Simulation summary

Si dangling bond (backed by two Si and one O) near the interface of SiO2 on Si(001) under 1.5% biaxial compression, distance from interface 2 into the Si: 0.8 Å | TASK (remark: one site in one model; the same calculation in HSE06 failed its lab check) | E(+1/0) − E$_{V}$, with E$_{V}$ of Si 0.24 eV